Calculated properties

CHNH adsorbed on the mixed aluminum/nickel-terminated (110) face of NiAl already covered with 5.3 Al(CH3) species per square nanometer (lateral cell area: 0.94 nm²) was studied in rev-vdW-DF2, where its r(N–H) within the adsorbate equals 1.03 Å.